Computed values

HfSnSe$_{4}$, 2D sheet by HSEsol (remark: doubtful: it includes the strain energy of another functional's geometry) → energy of mixing from SnSe2 and HfSe2 as such sheets 52.34 meV/atom